Compound  Symmetry  System  Theory  Remark  Total magnetic moment per atom [μB per atom]
ScCo2Al  Fm-3m  on the lattice of ScCo2Sn  v2-sregTM  -  0.0
Ca4Pt2FeNiN2  I4/mmm  +1.6% biaxial strain in the (001) plane  r²SCAN  -  0.2
rhombohedral vanadium(IV) sulfide  R-3m, rhombohedral  +1.6% biaxial strain parallel to (0001), zero out-of-plane strain  PBEsol+SOC  -  0.1
trigonal S5 Te1 Ti1 V2  P3m1, trigonal  -  SOGGA  -  0.2
trigonal Co3 Fe2 Sn1  P-3m1, trigonal  -  optB88-vdW  -  1.7
ScTiMn4  F-43m  -  r²SCAN  doubtful  0.6
tetragonal Fe6 Ni1 Pd1 Pt4  I4/mmm, tetragonal  -  PBEsol+SOC  -  1.6
hexagonal H1 I2 Nd1  P63/mmc, hexagonal  using the LaHI2 cell parameters  rVV10  -  0.8
tetragonal Mn3 Nb2 Ti1  P4/mmm, tetragonal  -  AM05  -  0.1
ScTa2Fe3  P4/mmm  -  r²SCAN  -  0.2
tetragonal Al2 Co5 Fe1 V4  I4/mmm, tetragonal  -  r²SCAN  -  0.6
tetragonal Ni3 Rh1  I4/mmm, tetragonal  -  r²SCAN+rVV10  -  0.8
tetragonal Co1 Pd1 Sc2  P4/mmm, tetragonal  -  HSE  -  0.2
hexagonal tricobalt nitride  -  uniaxial strain ∥ [0001]: +0.75%  LDA  -  0.6
monoclinic Mn1 Pb1 Sr2 Te4  P2/m, monoclinic  -  GGA-PBEsol  -  0.6
A-gadolinium(III) oxide  -  -  DD-r²SCANH  -  2.8
orthorhombic Cu2 Mn1 S4 Zr1  Fmm2, orthorhombic  -  HSE  -  0.0
trigonal Bi2 Ce1 Li3  P-3m1, trigonal  -  PBEsol+SOC  -  0.2
tetragonal Co1 Pt1 Rh2  I-4m2, tetragonal  using the RuRh2Pt cell parameters  GGA-PBEsol  -  0.6
orthorhombic Cr5 Pb1  Cmmm, orthorhombic  -  PBEsol+SOC  doubtful  0.3
rhombohedral Er1 K1 S2  R-3m, rhombohedral  -  WC  not the ground state  0.7
rhombohedral Ba2 Bi1 O6 Os1  R-3, rhombohedral  uniaxial strain ∥ [1-100]: +0.75%  r²SCAN+D3(BJ)  not the ground state  0.3
tetragonal Mn1 O6 Sn1 Sr2  I4/m, tetragonal  -  PBEsol+SOC  -  0.3
cubic chromium monogermanide  P213, cubic  (001) biaxial strain, ε = +0.5%  r²SCAN  -  1.0